{"compound": "cubic N2O4", "space_group": "Im-3", "system": "(503) surface", "method": "r²SCAN+rVV10", "surface energy γ [J/m^2]": 0.2}
{"compound": "(0001)-oriented SrMgFe2Ti2(PO4)6 surface", "space_group": "R3", "method": "r²SCAN+U", "remark": "perhaps lowered by a distortion", "surface energy γ [J/m^2]": 0.8}
{"compound": "corundum-type Mg4Ta2O9", "method": "DFT (r2SCAN)", "r2SCAN electronic dielectric constant": 3.59}
{"compound": "TiGeSi", "space_group": "Cmcm", "method": "DFT (r2SCAN)", "modulus of rigidity [GPa]": 93, "Young's modulus E [GPa]": 223}
{"compound": "antiperovskite La3AlN", "system": "neutral missing N atom (v_N), under nitrogen-rich conditions", "method": "DFT (r2SCAN)", "formation energy [eV]": 4.1}
{"compound": "Ni2V2O7 (nickel pyrovanadate)", "space_group": "P2_1/c", "method": "r²SCAN+U", "volume expansion upon Li insertion [%]": 2.6, "average Li intercalation voltage [V]": 1.97, "energy of the Li-filled structure relative to competing phases [meV per atom]": 87, "lithium uptake in atoms per formula unit": 1, "average binding energy of interstitial Li [eV]": 1.97}
{"compound": "(001)-oriented MgIn2GeN4 surface", "space_group": "I-42m", "method": "r²SCAN+rVV10", "remark": "may be polar", "surface energy γ [J/m^2]": 2.5}
{"compound": "LaInO", "space_group": "P4/nmm", "method": "r²SCAN+rVV10", "heat of formation [eV/atom]": -2.3}
{"compound": "GdCoIn5", "space_group": "P4/mmm", "method": "DFT (r2SCAN)", "bulk modulus B0 [GPa]": 72}
{"compound": "calcite-type aluminum orthoborate", "method": "hybrid DFT (HSE06)", "calculated band gap [eV]": 8.0}
{"compound": "TlSb (thallium antimonide)", "space_group": "C2/m", "method": "r²SCAN+rVV10", "heat of formation [eV/atom]": 0.0}
{"compound": "Ba3SiO5 (tribarium silicate)", "space_group": "I4/mcm", "system": "(301) surface plane", "method": "r²SCAN+rVV10", "remark": "may be polar", "surface energy γ [J/m^2]": 1.1}
{"compound": "2H-niobium diselenide", "method": "r²SCAN+rVV10", "remark": "the magnetic order is undecided", "largest local moment [μ_B]": 0.54, "Js [T]": 0.15, "absolute spin polarisation at the Fermi level [%]": 55, "energy by which FM order is favored over the best competing order [meV per magnetic atom]": 2}
{"compound": "(01-12)-oriented Cr5Si surface", "space_group": "P-3m1", "method": "DFT (r2SCAN)", "surface energy γ [J/m^2]": 2.3}
{"compound": "CdIn4As4S", "space_group": "R3m", "system": "Na interstitial defect (Na_i)", "method": "a hydrogen-like model (on r²SCAN+rVV10's band mass)", "remark": "a hydrogen-like estimate", "donor ionization energy [eV]": 0.00, "depth of the deepest CTL from the closest band edge [eV]": 0.00}
{"compound": "RbLiZn2O3", "space_group": "P42/mnm", "method": "the study of doping limits (r²SCAN, against HSE06's band edges)", "p-type doping limit above the VBM [eV]": 0.77}
{"compound": "(100)-oriented cubic calcium metatantalate surface", "system": "atoms: as cut", "method": "r²SCAN+rVV10", "semilocal IP [eV]": 6.74, "electron affinity (semilocal DFT) [eV]": 3.72}
{"compound": "YRu3Si2", "space_group": "P6/mmm", "method": "DFT (PBEsol)", "total magnetic moment per atom [μ_B/atom]": 0.0}
{"compound": "Mg4Ag5In", "space_group": "P4/mmm", "method": "DFT (r2SCAN)", "total magnetic moment per atom [μ_B/atom]": 0.0}
{"compound": "MgSiAsP", "space_group": "I2_12_12_1", "method": "hybrid DFT (HSE06)", "calculated smallest direct gap [eV]": 1.89, "calculated Eg^SOC [eV]": 1.86}
{"compound": "YZrO3", "space_group": "C2", "method": "DFT (r2SCAN)", "total magnetic moment per atom [μ_B/atom]": 0.0}
{"compound": "InAsTe3", "space_group": "P2_1/m", "method": "hybrid DFT (HSE06)", "calculated smallest direct gap [eV]": 0.48, "calculated Eg^SOC [eV]": 0.09}
{"compound": "(210)-oriented MgPtIn surface", "space_group": "Pnma", "method": "r²SCAN+rVV10", "remark": "perhaps lowered by a distortion", "surface energy γ [J/m^2]": 1.1}
{"compound": "Cu8In4Al4SbTe15", "space_group": "P1", "method": "HSEsol", "calculated band gap [eV]": 0.0}
{"compound": "Bi3InTa12O36", "space_group": "Cm", "method": "r²SCANh", "volume per atom [Å3/atom]": 13}
{"compound": "KHoTe2", "space_group": "R-3m", "method": "hybrid DFT (HSE06)", "remark": "4f levels left out", "calculated smallest direct gap [eV]": 3.05, "calculated Eg^SOC [eV]": 1.65}
{"compound": "PbAl2O4", "space_group": "Ama2", "method": "hybrid DFT (HSE06)", "calculated band gap [eV]": 5.3}
{"compound": "double perovskite Cs2BiCuCl6", "method": "an optimally tuned hybrid (PBE-based, with a spin-orbit correction)", "calculated difference between the minimum direct gap and the fundamental gap with the optimally tuned hybrid functional [eV]": 0.56}
{"compound": "SrAg2GeS4", "space_group": "I222", "method": "hybrid DFT (HSE06)", "heat of formation [eV/atom]": -0.9}
{"compound": "(001)-oriented Gd2Ni2Al surface", "space_group": "Immm", "method": "RPBE", "DFT-RPBE adsorption energy E_ads of H [eV]": -0.35, "*CO adsorption energy ΔE from RPBE [eV]": -1.177, "RPBE-calculated ΔE_ads(H) − ΔE_ads(CO) [eV]": 0.83}
{"compound": "Cu8MnV7O32", "space_group": "Cm", "method": "r²SCAN+U+rVV10", "bulk modulus B0 [GPa]": 98}
{"compound": "(311)-oriented Ni5S8 surface", "space_group": "F-43m", "system": "spin-unpolarized", "method": "DFT (PBEsol)", "surface energy γ [J/m^2]": 0.6}